bare Co(0001), surface Co atom (bonded to 9 Co, and to Cl and Mo of the adsorbate; 0.1 Å above the adsorbate-free surface's top heavy atom; one of 2 alike) beside intact adsorbed MoOCl4, coverage 1.19 per nm² by PBEsol ΔSCF on r2SCAN+rVV10 geometries (remark: its lab check passed, but had no case like this; at best metastable, as a reacted form is lower; about the mean of a spin-split line) -> Co 2p3/2 CLS relative to the substrate component -0.23 eV